Calculated properties

At the harmonic transition-state theory on r²SCAN+rVV10//rev-vdW-DF2 level, Ru–ring bond cleavage in Ru(cyclo[C(CH$_{2}$CH$_{2}$)CHCHCHCHCH])(CH$_{2}$CHCHCH$_{2}$)* on Ru(10$\bar{1}$5) to give adsorbed Ru(CH$_{2}$CHCHCH$_{2}$) and adsorbed cyclo[C(CH$_{2}$CH$_{2}$)CHCHCHCHCH] (remark: the same calculation in rev-vdW-DF2 missed its lab check on barriers; the barrier may be too low, as DFT didn't follow the whole path) shows a common logarithm of the rate constant of the back reaction in s⁻¹ per site, at 300 °C and unit coverages of 6.1. According to harmonic transition-state theory on rev-vdW-DF2, the surface reaction BI$_{3}$_ads → BI$_{2}$_ads + I_ads on Mo(110) with 23.2 × 10¹⁴ cm⁻² of preadsorbed B (A = 1.12 nm²) (remark: this method missed its lab check on clean surfaces' barriers) has a common logarithm of the rate constant of the back reaction in s⁻¹ per site, at 300 °C and unit coverages of 6.1 and a log10 of the probability of reaction per surface impingement from the gas at 300 °C of 0.0. According to harmonic transition-state theory on rev-vdW-DF2, the elementary step Al(CH$_{3}$)$_{3}$F* + * → Al(CH$_{3}$)$_{3}$* + F* on Rh(111) (remark: this method missed its lab check on barriers; only an estimate, as no saddle converged) has a common logarithm of the rate constant of the back reaction in s⁻¹ per site, at 300 °C and unit coverages of 11.5. At the harmonic transition-state theory on rev-vdW-DF2 level, SiBr$_{3}$I(ads) → SiBr$_{2}$I(ads) + Br(ads) on Si-terminated tetragonal MoSi$_{2}$(112) (remark: this method missed its lab check on barriers) shows a common logarithm of the rate constant of the back reaction in s⁻¹ per site, at 300 °C and unit coverages of 1.4 and a log10 of the probability of reaction per surface impingement from the gas at 300 °C of 0.0. According to harmonic transition-state theory on rev-vdW-DF2, the reaction TiCpCl3* + H* → TiCpCl2* + HCl* on Si-terminated C49-TiSi2(021) (axes a < c < b) (remark: this method missed its lab check on barriers; the surface itself rearranges; only an estimate, as no saddle converged) has a common logarithm of the rate constant of the back reaction in s⁻¹ per site, at 300 °C and unit coverages of 2.6.